First-principles data

We ran r2SCAN meta-GGA on Mg6Ir2Au [P-3m1] and found that its ε2^inter(3 eV) is 13 and its ε2^inter(5 eV) is 4.0.

When InAu3Ag2 [#59] is calculated with r2SCAN meta-GGA, the ε2^inter(3 eV) is 5.8 and the ε2^inter(5 eV) is 4.1.

We ran r2SCAN meta-GGA on Mn3SrGe2 [#194] and found that its ε2^inter(3 eV) is 8.8 and its ε2^inter(5 eV) is 7.8.

When In3Ni2Ca [#63] is calculated with r2SCAN meta-GGA, the ε2^inter(3 eV) is 17 and the ε2^inter(5 eV) is 7.0.

We ran r2SCAN meta-GGA on GaCoTi [#189] and found that its ε2^inter(3 eV) is 22 and its ε2^inter(5 eV) is 8.3.

When MnCu3O6 [#65] is calculated with r²SCAN+U, the ε2^inter(0.5 eV) is 1.5, the ε2^inter(0.75 eV) is 5.5, the ε2^inter(1 eV) is 9.9, the ε2^inter(1.25 eV) is 9.8, the ε2^inter(1.5 eV) is 14 and the ε2^inter(2 eV) is 11.

When Ga5ZnAg4 [#12] is calculated with r2SCAN meta-GGA, the ε2^inter(0.5 eV) is 119, the ε2^inter(0.75 eV) is 82, the ε2^inter(1 eV) is 57, the ε2^inter(1.25 eV) is 42, the ε2^inter(1.5 eV) is 33 and the ε2^inter(2 eV) is 19.

We ran r2SCAN meta-GGA on RuTaTi2 [#123] and found that its ε2^inter(3 eV) is 21 and its ε2^inter(5 eV) is 13.

When AuLa5S4 [#12] is calculated with r²SCAN+rVV10, the ε2^inter(3 eV) is 3.9 and the ε2^inter(5 eV) is 5.6.

We ran r2SCAN meta-GGA on Ni7Y3Si2 [#166] and found that its ε2^inter(3 eV) is 11 and its ε2^inter(5 eV) is 7.5.

We ran r2SCAN meta-GGA on In2PtMg3La3 [#189] and found that its ε2^inter(3 eV) is 7.6 and its ε2^inter(5 eV) is 7.0.

We ran r2SCAN meta-GGA on ZnCu5P [#123] and found that its ε2^inter(3 eV) is 9.7 and its ε2^inter(5 eV) is 6.5.